DFT results

Ge dangling bond back-bonded to three Ge atoms near the GeO$_2$/Ge(001) interface (model 2), 0.0 Å into the Ge from interface 2 by HISS (remark: one site in one model; the same calculation in HSE06 failed its lab check on Si and SiC) => transition level above valence band of Ge (0/-1) 0.26 eV